Calculated properties

According to ωB97M-V//ωB97X-D3(BJ), the dissociation of gas-phase CdI2⁺ into CdI⁺ and I (remark: not checked against measurements) has a dissociation energy at 0 K of 1.47 eV.
According to ωB97M-V//ωB97X-D3(BJ), gas-phase decomposition of the Si(SiH3)2⁻ anion to SiH3⁻ and neutral Si(SiH3) (remark: not checked against measurements) has a dissociation energy at 0 K of 3.24 eV.
At the ωB97M-V//ωB97X-D3(BJ) level, the gas-phase dissociation TiF2(NMe2)2⁺ → TiF(NMe2)2 + F⁺ (remark: not checked against measurements) shows a dissociation energy at 0 K of 15.71 eV.
According to ωB97M-V//ωB97X-D3(BJ), the gas-phase dissociation HfF(NMe2)3⁺ → Hf(NMe2)3⁺ + F (remark: not checked against measurements) has a dissociation energy at 0 K of 5.04 eV.
At the ωB97M-V//ωB97X-D3(BJ) level, the gas-phase dissociation Hf(NMe2)2(OEt)⁻ → Hf(NMe2)2⁻ + OEt (remark: not checked against measurements; a structure keeps a stray imaginary mode) shows a dissociation energy at 0 K of 5.10 eV.
At the ωB97M-V//ωB97X-D3(BJ) level, the gas-phase dissociation YHEt2⁻ (rearranged) → YEt2⁻ (rearranged) + H (remark: not checked against measurements) shows a dissociation energy at 0 K of 2.82 eV.
According to ωB97M-V//ωB97X-D3(BJ), the gas-phase dissociation Rh(dmae)⁻ → Rh + dmae⁻ (dmae: 2-dimethylaminoethoxo) (remark: not checked against measurements; a ground state's spin is unsure; an atom's spin-orbit lowering may be too small) has a dissociation energy at 0 K of 2.00 eV.
According to ωB97M-V//ωB97X-D3(BJ), the gas-phase dissociation ZnEt(OtBu)⁻ → ZnEt + OtBu⁻ (remark: not checked against measurements; the ion is at best metastable) has a dissociation energy at 0 K of 1.87 eV.
According to ωB97M-V//ωB97X-D3(BJ), the gas-phase dissociation GaMe2(iBu)⁺ → GaMe(iBu)⁺ + CH3 (remark: not checked against measurements) has a dissociation energy at 0 K of 0.83 eV.
At the ωB97M-V//ωB97X-D3(BJ) level, the gas-phase dissociation AlMe(CF3)⁻ → Al(CF3) + CH3⁻ (remark: not checked against measurements) shows a dissociation energy at 0 K of 3.45 eV.
According to ωB97M-V//ωB97X-D3(BJ), Sc(SiH3)3⁻(g) → Sc(SiH3)2⁻(g) + SiH3(g) (remark: not checked against measurements; a ground state's spin is unsure; spin-contaminated) has a dissociation energy at 0 K of 2.96 eV.
According to ωB97M-V//ωB97X-D3(BJ), SnFBr⁻(g) → SnF⁻(g) + Br(g) (remark: not checked against measurements) has a dissociation energy at 0 K of 3.76 eV.